At the r²SCAN level, orthorhombic AlIn3Sb3As in Amm2 (remark: doubtful: the gap is so narrow that the bands may be crossed or inverted) shows a calculated band gap of 0.08 eV.